{"compound": "VInSbF6", "space_group": "P3", "system": "spins 120° spiral", "method": "HSE", "magnetic moment [μB per atom]": 0.0}
{"compound": "MnCu2B4", "space_group": "Immm", "method": "GGA-PBEsol", "remark": "without LO-TO splitting", "highest zone-center phonon [cm⁻¹]": 941}
{"compound": "WMo₃S₆Se₂", "space_group": "Imm2", "system": "+1.8% shear deformation between [001] and [100]", "method": "r²SCAN+D3(BJ)", "hole mass (harmonic mean over directions) [m_e]": 0.762, "energy relative to the unstrained cell [meV/atom]": 1.594, "shear stress [GPa]": 1.532}
{"compound": "NiAgAs", "space_group": "F-43m", "method": "AM05", "density of states within about 0.2 eV of the Fermi level [states/eV per atom]": 0.620, "mean Fermi velocity [10⁵ m/s]": 5.928}
{"compound": "36H-SiC", "space_group": "P3m1", "method": "HSE", "computed smallest direct gap [eV]": 3.941, "measured": "SiC (3C, F-43m): smallest direct gap = 5.8 eV (X5v-X1c critical point transition, assigned with band calculation, reflectivity)"}
{"compound": "C₁₆H₂₄Cl₄CuN₂", "space_group": "C2", "method": "r²SCAN+D3(BJ)", "magnetic moment [μB per atom]": 0.0}
{"compound": "PbZnSeTe", "space_group": "P2/m", "method": "vdW-DF2", "volume [Å³ per atom]": 31}
{"compound": "GdAu₂Pb", "space_group": "Fm3̄m", "method": "LDA+U", "density of states within about 0.2 eV of the Fermi level [states/eV per atom]": 0.365, "mean Fermi velocity [10⁵ m/s]": 9.420, "spin polarisation near the Fermi level [%]": -0.35, "largest spin moment on one atom [μB]": 6.919}
{"compound": "Sn₂Pb₂SeTe₃", "space_group": "Cmmm", "system": "pressurized to 2 GPa", "method": "HSE", "volume [Å³ per atom]": 31}
{"compound": "Ge₂SeTe", "system": "2D sheet", "method": "LDA", "ionization energy [eV]": 4.6}
{"compound": "Ga₂InPAs₂", "space_group": "P3m1", "system": "-3% (0001) biaxial strain", "method": "GGA-PBEsol", "energy relative to the unstrained cell [meV/atom]": 21.01, "mean in-plane stress, positive in tension [GPa]": -4.891}
{"compound": "Pb₂Cd₃SnSe₆", "space_group": "P3m1", "method": "HSE", "computed band gap [eV]": 0.4}
{"compound": "InSbS₃Se", "space_group": "P1", "method": "LDA", "computed band gap [eV]": 1.5}
{"compound": "ErAgIn", "space_group": "P6̄2m", "method": "GGA-PBEsol", "volume [Å³ per atom]": 23}
{"compound": "Ni₉Al₂Si", "space_group": "P4/mmm", "system": "pressurized to 4.5 GPa", "method": "TM", "remark": "doubtful: the cell isn't fully relaxed", "volume [Å³ per atom]": 10}
{"compound": "Ca2LiGa3Al4", "space_group": "P-4m2", "method": "HSE", "formation energy [eV per atom]": -0.3}
{"compound": "BaLaCoRuO₆", "space_group": "I4̄", "method": "HSE", "remark": "doubtful", "computed band gap [eV]": 1.0}
{"compound": "CuSnSb₂", "space_group": "I4̄2d", "system": "pressurized to 4.5 GPa", "method": "N12-SX", "computed band gap [eV]": 0.0}
{"compound": "Nb₈Fe", "space_group": "I4/mmm", "method": "GGA-PBEsol", "density of states within about 0.2 eV of the Fermi level [states/eV per atom]": 0.941}
{"compound": "CaPb₂S₃", "space_group": "P3̄m1", "system": "in the unit cell of CaSn₂S₃", "method": "SevenNet-0 (machine-learned potential)", "shear modulus (Hill average) [GPa]": 28.09, "Young's modulus (Hill average) [GPa]": 73.42, "elastic constant C11 [GPa]": 97.27, "elastic constant C12 [GPa]": 38.72, "elastic constant C13 [GPa]": 52.21, "elastic constant C33 [GPa]": 89.42}
{"compound": "YLa₃O₆", "space_group": "R3̄", "method": "r²SCAN", "density [g/cm³]": 5.665, "mean distance to the nearest neighbour [Å]": 2.318, "lattice constant a [Å]": 6.092, "lattice constant c [Å]": 16.46, "mean distance from the La site to its 6 nearest neighbours [Å]": 2.457}
{"compound": "MgZrPd2", "space_group": "Fm-3m", "method": "r²SCAN", "lattice constant a [Å]": 6.519, "density [g/cm³]": 7.875, "mean distance to the nearest neighbour [Å]": 2.823, "shortest distance from Pd to another atom [Å]": 2.823}
{"compound": "Sb₂SSe₂", "space_group": "Cc", "method": "GGA-PBEsol", "hole mass (harmonic mean over directions) [m_e]": 0.740, "shear modulus (Hill average) [GPa]": 9.69, "Young's modulus (Hill average) [GPa]": 23.63, "Poisson's ratio (Hill average)": 0.219, "longitudinal speed of sound in a polycrystal [km/s]": 2.323}
{"compound": "MoCo₃Si₄", "space_group": "R3", "system": "+0.5% (0001) biaxial strain", "method": "PET-OMat-S (machine-learned potential)", "energy relative to the unstrained cell [meV/atom]": 0.513, "mean in-plane stress, positive in tension [GPa]": 1.364}
{"compound": "VFe2Pd6", "space_group": "Fmmm", "system": "-3% uniaxial strain along [001]", "method": "PET-OMat-S (machine-learned potential)", "energy relative to the unstrained cell [meV/atom]": 4.421, "uniaxial stress, positive in tension [GPa]": -3.180}
{"compound": "In₂GaAlN₄", "space_group": "Amm2", "method": "LDA", "onset of strong absorption (10 per μm) [eV]": 2.524, "reflectance at 589 nm [%]": 21.39, "refractive index at 589 nm": 2.664, "extinction coefficient at 589 nm": 0.359, "refractive index at 193 nm": 2.342, "extinction coefficient at 193 nm": 1.528}
{"compound": "Ge₄SiC₃", "space_group": "Pmm2", "system": "pressurized to 4 GPa", "method": "LDA", "computed band gap [eV]": 0.0}
{"compound": "Pb₄SSe₂Te", "space_group": "Cmmm", "method": "r²SCAN", "energy relative to the P2/m order [meV/atom]": -15.46}
{"compound": "Y₄PbPTe₂", "space_group": "Imma", "method": "GGA-PBEsol", "density of states within about 0.4 eV of the Fermi level [states/eV per atom]": 0.295, "shear modulus (Hill average) [GPa]": 40.01, "Young's modulus (Hill average) [GPa]": 100.5, "Poisson's ratio (Hill average)": 0.256, "longitudinal speed of sound in a polycrystal [km/s]": 4.335, "transverse speed of sound in a polycrystal [km/s]": 2.483}
{"compound": "Nb₆FeRh", "space_group": "Pm3̄", "method": "LDA", "volume [Å³ per atom]": 16}
{"compound": "SrSi₆", "space_group": "P4/mmm", "method": "r²SCAN", "density [g/cm³]": 3.116, "mean distance to the nearest neighbour [Å]": 2.556, "lattice constant a [Å]": 3.930, "lattice constant c [Å]": 8.836, "mean distance from the Si site to its first shell of neighbours [Å]": 2.514}
{"compound": "Ti₄ZrS₁₀", "space_group": "P3̄m1", "system": "in the unit cell of Ti₄ZrSe₁₀", "method": "r²SCAN+D3(BJ)", "mean distance to the nearest neighbour [Å]": 2.484, "mean distance from the S site to its 3 nearest neighbours [Å]": 2.484}